1. beta-Si3N4, Hf_Si center, μ_tot(q = -1) = 1 μB, μ_tot(q = -2) = 0 μB: r2SCAN (remark: such values missed their lab check) PL band width W(0 K) for hole capture by the -2 state 0.74 eV
2. monoclinic HfO2 (P21/c), interstitial Ir, net spin 0 μB at charge +3 and 1 μB at charge +2: DD-r2SCAN (remark: a lower electronic state was found; such values missed their lab check) spectral width of the emission at T = 0 K (e⁻ capture, initial q = +3) 0.69 eV
3. 4H-SiC, (V_C–Ga_Si) defect complex, h site of Si, k site of C, net magnetization 1 μB in the 0 charge state and 0 μB in the -1 charge state, 0 charge state in a metastable structure: DD-r2SCAN (remark: a lower electronic state was found; such values missed their lab check) PL band width W(0 K) for hole capture by the -1 state 0.41 eV
4. diamond cubic Si, (In_Si–B_Si) defect complex, μ_tot(q = -1) = 1 μB, μ_tot(q = -2) = 0 μB: HISS (remark: the pair isn't bound at some charges; such values missed their lab check) spectral width of the emission at T = 0 K (e⁻ capture, initial q = -1) 0.18 eV, PL band width W(0 K) for hole capture by the -2 state 0.15 eV
5. α-quartz SiO2 (P3221), Cd on Si's site, net spin 1 μB at charge -1 and 0 μB at charge -2: HSE06 (remark: such values missed their lab check) PL band width W(0 K) for hole capture by the -2 state 0.49 eV
6. wurtzite AlN (P63mc), Y on Al's site next to a vacancy of Al, net spin 1 μB at charge -2 and 0 μB at charge -3, in a metastable form at charge -3: HSE06 (remark: such values missed their lab check) spectral width of the emission at T = 0 K (e⁻ capture, initial q = -2) 0.50 eV
7. hexagonal GaN, Ag_Ga center, μ_tot(q = 0) = 2 μB, μ_tot(q = -1) = 1 μB: DD-r2SCAN (remark: such values missed their lab check) spectral width of the emission at T = 0 K (e⁻ capture, initial q = 0) 0.36 eV, PL band width W(0 K) for hole capture by the -1 state 0.34 eV